Calculated properties

With r2SCAN with independent particles and HSE06's gap, at 589 nm, we obtain for ilmenite-type TiSnO3 (R-3) a birefringence Δn at 589 nm for a photon energy below the direct gap of 0.132 and a real part of the refractive index at 589 nm (provided the direct gap exceeds the photon energy) of 2.38.
With r2SCAN+rVV10 with independent particles and HSE06's gap, at 589 nm, we obtain for TaNbCl8 (C2) a birefringence Δn at 589 nm for a photon energy below the direct gap of 0.481 and a real part of the refractive index at 589 nm (provided the direct gap exceeds the photon energy) of 2.34.
With r2SCAN with independent particles and HSE06's gap, at 589 nm, we obtain for tellurite (tellurium dioxide) a birefringence Δn at 589 nm for a photon energy below the direct gap of 0.245 and a real part of the refractive index at 589 nm (provided the direct gap exceeds the photon energy) of 2.23.
With r2SCAN+rVV10 with independent particles and HSE06's gap, at 589 nm, we obtain for Si$_{2}$Cl$_{3}$F (Cm, monoclinic) a birefringence Δn at 589 nm for a photon energy below the direct gap of 0.449 and a real part of the refractive index at 589 nm (provided the direct gap exceeds the photon energy) of 1.93.
Calculations on SnF$_{3}$ (I4/mmm, tetragonal) with r2SCAN with independent particles and HSE06's gap, at 589 nm yield a birefringence Δn at 589 nm for a photon energy below the direct gap of 0.218 and a real part of the refractive index at 589 nm (provided the direct gap exceeds the photon energy) of 1.72.
Calculations on TeBr$_{2}$Cl$_{2}$ (I-42m, tetragonal) with r2SCAN+rVV10 with independent particles and HSE06's gap, at 589 nm yield a birefringence Δn at 589 nm for a photon energy below the direct gap of 0.191 and a real part of the refractive index at 589 nm (provided the direct gap exceeds the photon energy) of 2.36.
Calculations on CaAsO$_{2}$Cl (P2$_{1}$/m, monoclinic) with r2SCAN with independent particles and HSE06's gap, at 589 nm yield a birefringence Δn at 589 nm for a photon energy below the direct gap of 0.176 and a real part of the refractive index at 589 nm (provided the direct gap exceeds the photon energy) of 1.91.
Calculations on Si$_{3}$Cl$_{4}$F$_{4}$ (Cc, monoclinic) with r2SCAN+rVV10 with independent particles and HSE06's gap, at 589 nm yield a birefringence Δn at 589 nm for a photon energy below the direct gap of 0.213 and a real part of the refractive index at 589 nm (provided the direct gap exceeds the photon energy) of 1.76.
Calculations on iodine trichloride (ICl$_{3}$) (P-1, triclinic) with r2SCAN+rVV10 with independent particles and HSE06's gap, at 589 nm yield a birefringence Δn at 589 nm for a photon energy below the direct gap of 1.012 and a real part of the refractive index at 589 nm (provided the direct gap exceeds the photon energy) of 2.37.
With r2SCAN with independent particles and HSE06's gap, at 589 nm, we obtain for NaMg$_{2}$TcN$_{4}$ (Pmn2$_{1}$, orthorhombic) a birefringence Δn at 589 nm for a photon energy below the direct gap of 0.038 and a real part of the refractive index at 589 nm (provided the direct gap exceeds the photon energy) of 2.53.
With r2SCAN with independent particles and HSE06's gap, at 589 nm, we obtain for CdSiSe2S (P42/mnm) a birefringence Δn at 589 nm for a photon energy below the direct gap of 0.089 and a real part of the refractive index at 589 nm (provided the direct gap exceeds the photon energy) of 2.35.
Calculations on ordered GeI$_{0.5}$Cl$_{1.5}$ (Pm, monoclinic) with r2SCAN+rVV10 with independent particles and HSE06's gap, at 589 nm yield a birefringence Δn at 589 nm for a photon energy below the direct gap of 0.358 and a real part of the refractive index at 589 nm (provided the direct gap exceeds the photon energy) of 2.36.
Calculations on Ba2ThS6 (P42/nmc) with r2SCAN+rVV10 with independent particles and HSE06's gap, at 589 nm yield a birefringence Δn at 589 nm for a photon energy below the direct gap of 0.122 and a real part of the refractive index at 589 nm (provided the direct gap exceeds the photon energy) of 2.44.
With r2SCAN with independent particles and HSE06's gap, at 589 nm, we obtain for Cd2(AsO4)F (C2/c) a birefringence Δn at 589 nm for a photon energy below the direct gap of 0.021 and a real part of the refractive index at 589 nm (provided the direct gap exceeds the photon energy) of 1.78.
With r2SCAN+rVV10 with independent particles and HSE06's gap, at 589 nm, we obtain for La$_{2}$(N$_{2}$)(CN$_{2}$) (R-3m, rhombohedral) a birefringence Δn at 589 nm for a photon energy below the direct gap of 0.011 and a real part of the refractive index at 589 nm (provided the direct gap exceeds the photon energy) of 2.61.
With r2SCAN+rVV10 with independent particles and HSE06's gap, at 589 nm, we obtain for ScOBr (Pmmn) a birefringence Δn at 589 nm for a photon energy below the direct gap of 0.187 and a real part of the refractive index at 589 nm (provided the direct gap exceeds the photon energy) of 1.98.